First-principles data

Task: estimate the r²SCAN+rVV10 result for Ti(NEtMe)4 adsorbed on bare C54-TiSi2(001) (coverage 0.64 per nm², intact) (remark: partly dissociated, with a bond stretched by over 18%; the thin slab distorts; the surface is metastable, as it has a lower form; at best metastable, as a reacted form is lower in r2SCAN+rVV10; a bond of the surface opens).
Answer: largest-magnitude change in C-N bond length on adsorption (signed) 0.025 Å

Task: estimate the r²SCAN+rVV10 result for Ta(NMe2)5 adsorbed on bare Ru(0001) (coverage 0.99 per nm², intact) (remark: at best metastable, as a reacted form is lower in r2SCAN+rVV10).
Answer: largest-magnitude change in C-N bond length on adsorption (signed) 0.033 Å